Simulation summary

* Mo3Si (trimolybdenum silicide) (Pm-3n), La impurity, chemical potentials bounded by the elemental phases or spontaneous vacancy formation, competing compounds not considered: PBEsol on r2SCAN geometries (remark: the same calculation in r2SCAN missed its lab check) equilibrium activation energy of diffusion by Mo vacancies, from its most stable site (Mo-rich) 4.23 eV, equilibrium activation energy of diffusion by Mo vacancies, from its most stable site (Si-rich) 3.73 eV
* MoP (molybdenum phosphide) (P-6m2), Mn impurity, chemical potentials bounded by the elemental phases or spontaneous vacancy formation, competing compounds not considered: RPBE on r2SCAN geometries (remark: the same calculation in r2SCAN missed its lab check) equilibrium activation energy of diffusion by Mo vacancies, from its most stable site (Mo-rich) 5.65 eV, equilibrium activation energy of diffusion by Mo vacancies, from its most stable site (P-rich) 4.40 eV
* MoN (molybdenum mononitride) (Pnma), Na impurity, chemical potentials bounded by the elemental phases or spontaneous vacancy formation, competing compounds not considered: PBEsol on r2SCAN geometries (remark: the same calculation in r2SCAN missed its lab check; the perfect host can distort, which makes this less sure; this route is in doubt) equilibrium activation energy of diffusion by Mo vacancies, from its most stable site (Mo-rich) 3.92 eV, equilibrium activation energy of diffusion by Mo vacancies, from its most stable site (N-rich) 2.85 eV
* Mo3Al (Pm-3n), Co impurity, chemical potentials bounded by the elemental phases or spontaneous vacancy formation, competing compounds not considered: optB86b-vdW on r2SCAN geometries (remark: the same calculation in r2SCAN missed its lab check; this route is in doubt) equilibrium activation energy of diffusion by Mo vacancies, from its most stable site (Mo-rich) 6.11 eV, equilibrium activation energy of diffusion by Mo vacancies, from its most stable site (Al-rich) 5.32 eV